Computed values

| Crystal | Space group | Case | Theory | Remark | Result | experimental value |
|---|---|---|---|---|---|---|
| tetragonal ZnSb₂O₆ (zinc antimonate) | P4₂/mnm | - | r²SCAN | - | κph,a (300 K, r2SCAN BTE) 18.97 W/mK; κph(300 K) parallel to b from the Peierls–Boltzmann equation at the r²SCAN level 18.97 W/mK; lattice contribution to the c-axis thermal conductivity at room temperature from Boltzmann transport theory at the r2SCAN level 19.82 W/mK; mean free path above which phonons carry half of the heat at room temperature (Boltzmann transport, r²SCAN) 69.7 nm; r2SCAN-BTE orientationally averaged lattice thermal conductivity at room temperature in the isotopically pure limit 19.76 W/mK; four-phonon contribution to the total scattering rate of heat-carrying phonons at room temperature (BTE, r2SCAN) 6.0 % | - |
| half-Heusler ScPtSb | - | - | r²SCAN+rVV10 with the gap of HSE06, with independent particles | - | film extinction coefficient at 193 nm 2.43; film RI at 193 nm 2.18 | - |
| Ti5Al2C3 | R-3m | - | r²SCAN | - | ρ_calc 4.16 g/cm3; ΔE vs. competing phases 0 meV atom⁻¹; cohesive energy 6.19 eV atom⁻¹; N(EF) 0.31 per eV per atom | - |
| orthorhombic HfZr₂N₄ | Pnma | - | r²SCAN | - | ε∞ (r2SCAN) 11.14 | - |
| monoclinic Ba₃InN | C2/m | - | r²SCAN | metallic, and in good metals electrons carry most of the heat | Debye-averaged speed of sound 1.24 km/s; longitudinal sound velocity along the fastest direction 3.58 km/s; min. single-crystal sound speed (all directions) 0.60 km/s; polycrystalline acoustic impedance 12.1 MRayl; minimum lattice thermal conductivity at room temperature (Cahill model) 0.24 W/mK | - |
| hexagonal CsMnH₃ | P6₃/mmc | - | an independent-particle absorption spectrum (r²SCAN, shifted to HSE06's gap) | - | computed blueshift of the optical absorption onset from the electronic band gap 0.28 eV; Δn(589 nm) 0.278; refractive index n (λ = 589 nm) 2.02 | - |
| trigonal Li₂MnTi₃O₈ | P31c | - | r²SCAN+U, with HSE06's ε∞ | - | highest Γ-point phonon frequency including LO–TO splitting 796 cm⁻¹; highest principal index of refraction 2.15 | - |
| rhombohedral Mg₂BiN | R3̄m | - | r²SCANh | - | V/N 17 A^3/atom | - |
| WC-type hafnium nitride | - | (101̄0) surface | r²SCAN | - | E_surf 0.8 J m⁻² | - |
| tetragonal spinel iron chromite | - | - | Boltzmann equation in r²SCAN+U | without scattering by spins | κL,max/κL,min at room temperature from the r²SCAN+U phonon BTE 1.04; minimum over directions of the lattice thermal conductivity κl at room temperature from Boltzmann transport using r2SCAN with a Hubbard U correction 18.72 W/mK; average lattice thermal conductivity at room temperature (r2SCAN+U) 19.2 W/mK | FeCr2O4 (chromite, Fd-3m): thermal conductivity = 2.52 W/(m K) (polycrystal, 298 K) |
| monoclinic Pb₂P₂Se₆ (lead hexaselenohypodiphosphate) | P2₁/c | - | r²SCAN+rVV10 | - | shear modulus μ 16 GPa; Young's modulus 41 GPa | - |
| orthorhombic YMoB₄ | Pbam | - | G₀W₀@r²SCAN | - | fast impact-ionisation onset E_onset (electrons, G0W0) 2.68 eV; computed G₀W₀ bandgap Eg entering the impact ionisation rates 0.39 eV; hole energy at the onset of rapid impact ionization from G₀W₀ 2.8 eV; G0W0 electron lifetime at 15 eV above the CBM 0.53 fs | band gap = 0.28 eV (resistivity vs temperature) |
| monoclinic Zn₂Ge₃O₈ | C2/m | - | a photodiode's simulation (drift-diffusion, with HSE06's gap and AMSET on r²SCAN's bands) | - | efficiency-bandwidth product 0.00 GHz; quantum efficiency under 355 nm illumination 0.00 % | - |
| triclinic Al₂Sn₄O₁₀(O₂) | P1̄ | - | r²SCAN+rVV10 | - | bulk modulus B 76 GPa | - |
| tetragonal HgAl₂Te₄ | I4̄ | - | r²SCAN+rVV10 | - | lattice thermal conductivity along the most conductive direction at room temperature (BTE, r2SCAN) 1.92 W/mK | - |
| YPO4 | P21/c | - | BSE on r²SCAN | - | X-ray linear dichroism (XLD) at the oxygen K edge 1.24 Mb; redshift of the first oxygen K-edge peak from the conduction band onset by the Bethe-Salpeter equation 0.4 eV | - |
| monoclinic HfF₄ (hafnium tetrafluoride) | C2/c | - | r²SCAN | - | shear modulus μ 87 GPa; Young's modulus 218 GPa | - |
| Ir2HfSi | Pnma | - | r²SCAN | - | ρ_calc 15.98 g/cm3; ΔE vs. competing phases 38 meV atom⁻¹; cohesive energy 7.30 eV atom⁻¹; N(EF) 0.54 per eV per atom | - |
| trigonal Na₂Ge(OH)₆ (sodium hexahydroxogermanate) | P3̄ | - | r²SCAN | - | ε∞ 2.47 | - |
| tetragonal Na₂HgSnSe₄ | I4̄ | carriers: electrons | HSE06 | - | smallest HSE06-calculated vertical energy difference between the electron band and the next band near the CB edge 1.82 eV; HSE06 minimum same-k energy spacing from the lowest conduction band to the next near the conduction band minimum (up to 5 eV) 1.82 eV | - |
| hexagonal BaCuAs | P6₃/mmc | - | G₀W₀@r²SCAN | - | hot-electron lifetime at 2 eV (G0W0) 8.3 fs; hot-electron inelastic mean free path at 2 eV calculated with G0W0 4.1 nm; hot-electron inelastic mean free path at 5 eV calculated with G0W0 1.6 nm; quasihole lifetime at 2 eV from one-shot GW 8.5 fs; inelastic mean free path (IMFP) of 2 eV holes from G₀W₀ 2.8 nm | - |
| chalcostibite copper antimony disulfide | - | - | r²SCAN+rVV10 | - | ρ_calc 5.04 g/cm3; ΔE vs. competing phases 2 meV atom⁻¹; cohesive energy 3.60 eV atom⁻¹ | density = 4.95 g/cm³ (chalcostibite, natural mineral) |
| monoclinic Ga₂Te₃ (gallium(III) telluride) | Cc | - | r²SCANh | - | V/N 32 A^3/atom | - |
| half-Heusler ScNiBi | - | - | perturbation theory (r²SCAN) | - | electronic dielectric constant supplied to AMSET 19.1 | - |